Computed values

PBEsol, harmonic predicts that the praseodymium palladium hydride PrPd2H2 [P6/mmm] has a mean force constant of H by PBEsol of 49 N/m.